Calculated properties

According to r2SCAN on HSE06 geometries, the Ge(Zr)–La(Zr) complex in monoclinic ZrO2 (P21/c, no. 14) (charge 0, spin 1/2, about C1 symmetry, nucleus: O with 1 Ge at 1.87 Å, 1 O at 2.15 Å, 1 Zr at 2.17 Å and 1 La at 2.52 Å, 2.15 Å from the atom with the most spin) (remark: a lower, rearranged state exists) has a quadrupole coupling eQVzz/h of ¹⁷O of 6.88 MHz and a net spin on the atom (in its Voronoi cell) of 0.403 electrons.
According to r2SCAN meta-GGA, an In atom (bonded to 6 O; 3.86 Å from the defect) at interstitial H (charge -1; as H on metal; nearest metals In at 1.7 Å, In at 3.1 Å, In at 3.1 Å, In at 3.2 Å and In at 3.5 Å) in In2O3 in the amorphous phase (remark: not checked against measurements; a learned potential made the glass; usually not the lowest form at this charge; includes a lasting rearrangement of the glass; without the cell's charged background, about 0.2 eV higher per unit of positive charge; with the core hole its sign may differ) has an initial-state In 1s binding-energy shift (relative to its element's mean in the defect-free film) of -0.11 eV and an initial-state In 1s binding-energy shift (relative to the same atom without the defect) of 0.10 eV.